Calculated properties

C8H4O4Zn (space group P21/c, No. 14) was studied in r2SCAN+rVV10, where its computed bandgap equals 3.8 eV. TiI2Cl (space group Cmcm, No. 63) was studied in DFT-HSE06, where its computed bandgap equals 2.2 eV.